According to RPBE//r²SCAN+rVV10, the reaction CH2* → CH* + H* (decomposition of an adsorbed fragment; the group's H moves to a surface Si atom that is two bonds from its site) bridging the two atoms of one dimer (Si and Si) on otherwise clean Si0.5Ge0.5(001)(2×1) of an unrelaxed epilayer lattice-locked to silicon, −2.0% biaxial strain (2.36 nm² slab cell) (remark: not checked against measurements; one random arrangement of the alloy) has a reaction energy ΔE of 0.57 eV and a ΔEr (product at best site found) of 0.54 eV.
At the RPBE//rev-vdW-DF2 level, the decomposition of Si3H8* to SiH3SiHSiH3* + H* over Ni/Si-terminated NiSi(111) in the presence of coadsorbed CO (8.6 nm⁻²) (simulation cell of 1.16 nm² in the surface plane) (remark: not checked against measurements; the surface itself rearranges; the layer rearranges into a higher form than its reference, and a lower one may exist) shows a reaction energy for separately adsorbed reactants and products of 0.77 eV.